DFT results

LiCaSi<sub>2</sub> (Pnma, orthorhombic); r²SCAN; N(E) within ~0.4 eV of E<sub>F</sub>: 0.270 states/eV per atom